First-principles data

HSE06 hybrid DFT gives Co replacing Mo (site 2 of 2) in α-nickel molybdate (1 in 4) a ΔE_sub of 8.2 eV. r2SCAN+D3(BJ)-ATM predicts that a neutral Se vacancy (site 1 of 7) in Zn8SSe7 in P3m1 (48-atom cell, from the pure elements) has a formation energy E_f of 4.0 eV. DFT (PBEsol) predicts that the (110) surface of titanium niobium antimonide (Ti₂NbSb) in P4/mmm, No. 123 (12.2 Å film) has a γ_surf of 1.5 J/m². optPBE-vdW predicts that CaCrF5 in C2/c has a highest spin moment of any atom of 2.783 Bohr magnetons. r2SCAN+SOC predicts that HfZr5Ru4 in P4/mmm has a near-Fermi-level density of states (DOS, window half-width ≈ 0.2 eV) of 0.484 states/eV per atom. r2SCAN meta-GGA gives the (100) surface of PtZn₃ intermetallic in Pmmn, No. 59 (4.4 Å film) a γ_surf of 1.1 J/m². r2SCAN meta-GGA predicts that the (010) surface of La₆Ru₂Zn intermetallic in C2/m, No. 12 (7.8 Å film) has an average nearest-neighbour interatomic distance of 2.704 angstrom, a slab thickness between the outermost nuclei of 5.539 angstrom and a separation of the closest pair of atoms of 2.330 angstrom. BEEF-vdW gives the (101) surface of RhSn2 in I4/mcm (6.4 Å film) a near-Fermi-level density of states (DOS, window half-width ≈ 0.2 eV) of 0.514 states/eV per atom. r2SCAN meta-GGA gives Cl replacing I in CsH₂I in Pmmn, No. 59 (1 in 8) an a-axis lattice constant of 5.414 angstrom, a unit-cell parameter b of 5.602 angstrom, a lattice parameter c of 8.157 angstrom, an average distance from the impurity site to the 2 nearest atoms of 2.656 angstrom and a ΔV_atom/V_atom of -2.205 %. r2SCAN+D3(BJ) gives the (111) surface of Mg2Rh6C in Fm-3m (13.6 Å film) a γ_surf of 2.4 J/m². DFT (PBEsol) predicts that Ca₂MgCu₃Sn₄ intermetallic in C222, No. 21 has a near-Fermi-level density of states (DOS, window half-width ≈ 0.4 eV) of 0.363 states/eV per atom. DFT (PBEsol) predicts that Al₂As₃Ga₃InSb₃ in P1, No. 1 has a power reflection coefficient at 589 nm of 42.04 %, an index of refraction at 589 nm of 4.285, an extinction coefficient at 589 nm of 1.281, an index of refraction at 193 nm of 0.834 and an extinction coefficient at 193 nm of 2.343. r2SCAN meta-GGA predicts that the (110) surface of MgYSc₄ intermetallic in P4/mmm, No. 123 (9.4 Å film) has a near-Fermi-level density of states (DOS, window half-width ≈ 0.2 eV) of 1.768 states/eV per atom. r2SCAN meta-GGA predicts that Hf replacing Sc in ScZrRh₂ intermetallic in P4/mmm, No. 123 (1 in 8) has a near-Fermi-level density of states (DOS, window half-width ≈ 0.4 eV) of 0.731 states/eV per atom. MS0 predicts that Ta replacing Mo in titanium tungsten molybdenum carbide (Ti₂WMoC₃) in P1, No. 1 (1 in 4) (remark: doubtful: it includes the strain energy of another functional's geometry) has a ΔE_sub of -0.7 eV. DFT-LDA gives the (110) surface of Ca₂AuBi intermetallic in Fm-3m, No. 225 (10.6 Å film) a CBM depth below vacuum of 3.5 eV.